Task: estimate the r2SCAN result for the 193Ir Mössbauer spectrum of Cr2Ru5Ir in Amm2.
Answer: ΔEQ(Ir) -0.32 mm/s, Vzz(Ir) -2.03 ×10²¹ V/m² and Ir quadrupolar asymmetry parameter ηQ 0.19

Task: estimate the r2SCAN result for the Mössbauer hyperfine parameters of 193Ir in cesium silver iridium fluoride (CsAgIrF6) in C2.
Answer: ΔEQ(Ir) -6.60 mm/s, Vzz(Ir) -42.8 ×10²¹ V/m² and Ir quadrupolar asymmetry parameter ηQ 0.03

Q: What does r2SCAN give for the Mössbauer hyperfine parameters of 197Au in gold phosphide (AuP3) in Pmmn?
A: The ΔEQ(Au) is -0.91 mm/s, the Vzz(Au) is -7.68 ×10²¹ V/m² and the Au quadrupolar asymmetry parameter ηQ is 0.87.

Task: estimate the r2SCAN result for the Mössbauer hyperfine parameters of 197Au in tantalum gold carbide (Ta2AuC) in P63/mmc.
Answer: ΔEQ(Au) -4.51 mm/s, Vzz(Au) -42.6 ×10²¹ V/m² and Au quadrupolar asymmetry parameter ηQ 0.00

Q: What does r2SCAN give for the Mössbauer hyperfine parameters of 197Au in manganese gold antimonide (MnAuSb2) in Pm?
A: The ΔEQ(Au) is -0.32 mm/s, the Vzz(Au) is -2.97 ×10²¹ V/m² and the Au quadrupolar asymmetry parameter ηQ is 0.17.

Q: What does r2SCAN give for the 197Au Mössbauer spectrum of Nb2AuAl3 in P63/mmc?
A: The ΔEQ(Au) is 0.45 mm/s, the Vzz(Au) is 4.21 ×10²¹ V/m² and the Au quadrupolar asymmetry parameter ηQ is 0.00.

Q: What does r2SCAN give for the Mössbauer hyperfine parameters of 193Ir in intermetallic Nb12IrAl3 in Pmmm?
A: The ΔEQ(Ir) is 0.12 mm/s, the Vzz(Ir) is 0.74 ×10²¹ V/m² and the Ir quadrupolar asymmetry parameter ηQ is 0.41.

Task: estimate the r2SCAN result for the Mössbauer hyperfine parameters of 193Ir in intermetallic IrCu2Zn in I-4m2.
Answer: ΔEQ(Ir) 0.68 mm/s, Vzz(Ir) 4.41 ×10²¹ V/m² and Ir quadrupolar asymmetry parameter ηQ 0.00